Computed values

According to PBEsol on rescaled RPBE geometries, the S–vacancy complex in hexagonal Co (space group P6<sub>3</sub>/mmc) (ferromagnetic, vacancies in equilibrium, under 1 bar of S2, if no compound forms) (remark: not checked against measurements; beyond the dilute limit, so only a formal value) has a log10 of the solubility in S atoms per host atom (100 °C) of 4.0, a log10 of the solubility in S atoms per host atom (400 °C) of 0.8 and a log10 of the solubility in S atoms per host atom (800 °C) of -0.6.